homogeneous gas reaction in which MoH₃Cl₂ and SiH₄ swap ligands to yield MoH₄Cl and SiH₃Cl by PW6B95-D3(BJ)//ωB97X-D3(BJ) (remark: not checked against measurements) -> ΔHr(T = 298 K) 71.7 kJ mol⁻¹
amorphous In-Zn oxide (In:Zn = 1:2), O atom (bonded to 2 In and 2 Zn; 3.63 Å from the defect) at an O vacancy (charge +2; the missing O was bonded to 2 In and 2 Zn; nearest metals Zn at 1.7 Å, In at 2.2 Å, In at 2.3 Å, Zn at 2.9 Å and Zn at 3.2 Å) by r2SCAN (remark: not checked against measurements; a learned potential made the glass; without the cell's charged background, about 0.2 eV higher per unit of positive charge; with the core hole its sign may differ) -> O 1s binding energy shift without final-state effects, relative to the O average in the defect-free film -0.16 eV, defect-induced initial-state shift in the O 1s binding energy of the same atom -0.25 eV
F–H bond cleavage in HF* on Si-terminated tetragonal WSi₂(112) precovered to 16.9 F per nm², simulation cell of 1.24 nm² in the surface plane by RPBE//rev-vdW-DF2 (remark: the surface itself rearranges; the layer has a lower arrangement that the search missed; may include a further rebuilding of the surface) -> barrier height from the adsorbed reactant to the transition state 1.45 eV
TiO₂ in the rutile structure with Ti partially replaced by In and W (2 and 1, respectively, in 16 formula units), most stable of the configurations tested, unstressed, P1 space group by r2SCAN+rVV10 (remark: not checked against measurements; the rutile cell can't hold a distortion that may lower it) -> max. O displacement from ideal site 0.21 angstrom